compound; symmetry; theory; remark; energy of mixing from In2PAs and Al2PAs in the P-4m2 structure [meV/atom]
AlInPAs; No. 24; AM05; doubtful: it includes the strain energy of another functional's geometry; 0.891